First-principles data

ordered Ta0.5Nb0.5N (Imm2), +2.4% (001) biaxial strain
functional: GGA-PBE
atomic volume: 11.3 A^3/atom